- cyclo[CH₂CHCHCHCHCHCHCH]_ad + O_ad → cyclo[CCHCH₂CHCHCHCHCH]_ad + OH_ad on the (100) surface of Rh: r2SCAN+rVV10//rev-vdW-DF2 (remark: the same calculation in rev-vdW-DF2 missed its lab check) ΔE‡ from the separately adsorbed reactants 1.11 eV
- reaction Si2H6* + Cl* → SiH3SiH2* + HCl* on Si-terminated IrSi(011) (axes b < a < c) precovered with 8.9 Cl per nm², supercell area of 1.57 nm²: optB88-vdW//rev-vdW-DF2 (remark: the same calculation in rev-vdW-DF2 missed its lab check on clean surfaces' barriers) ΔE‡ from the separately adsorbed reactants 1.50 eV, Ea,rev (from separately adsorbed products) 2.00 eV
- reaction TiCpCl3* + Si* → TiCpCl2* + SiCl* on Si-terminated TiSi(210) (axes b < c < a): rev-vdW-DF2 (remark: this method missed its lab check; the saddle is only one stage's, and another may be higher; DFT didn't follow the whole path) ΔE‡ from the separately adsorbed reactants 0.59 eV
- Ta(CH₃)₃Cl₂* + H* → Ta(CH₃)₃Cl* + HCl* on Al-terminated Al₃Ta(110) with a H precoverage of 17.2 per nm², supercell area of 1.4 nm²: optB88-vdW//rev-vdW-DF2 (remark: the same calculation in rev-vdW-DF2 missed its lab check on clean surfaces' barriers; the surface itself rearranges; the layer rearranges into a higher form than its reference, and a lower one may exist; the barrier may be too high, as the path starts above the reactants' lowest state; the search may have missed a lower arrangement of the layer; may include a further rebuilding of the surface; the path's real top is probably higher; a lower path may have been missed; only an estimate, as no saddle converged) ΔE‡ from the separately adsorbed reactants 3.58 eV
- the reaction Pt(CH3)3(Cp)* + H* → Pt(CH3)2(Cp)* + CH4* on Pt(111): optB88-vdW//rev-vdW-DF2 (remark: the same calculation in rev-vdW-DF2 missed its lab check) ΔE‡ from the separately adsorbed reactants 1.26 eV
- reaction NH* + O* → OH* + N* on Si/Ti-terminated C54-TiSi2(131) (axes a < b < c): r2SCAN+rVV10//rev-vdW-DF2 (remark: the same calculation in rev-vdW-DF2 missed its lab check) ΔE‡ from the separately adsorbed reactants 2.12 eV
- reaction Cu(Me-amd)* + H* → Cu* + HMe-amd* on Al/Cu-terminated θ-CuAl2(101), HMe-amd: N,N'-dimethylacetamidine, Me-amd: N,N'-dimethylacetamidinate: rev-vdW-DF2 (remark: this method missed its lab check) ΔE‡ from the separately adsorbed reactants 1.31 eV
- reaction Ir(MeCp)(chd)* + O* → Ir(chd)* + cyclo[C(CH3)(O)CHCHCHCH]* on Ir(111) precovered with 5.0 O per nm², 1.61 nm² cell, chd: 1,3-cyclohexadiene: r2SCAN+rVV10//rev-vdW-DF2 (remark: the same calculation in rev-vdW-DF2 missed its lab check on clean surfaces' barriers; the path may rise further; only an estimate, as no saddle converged) ΔE‡ from the separately adsorbed reactants 2.18 eV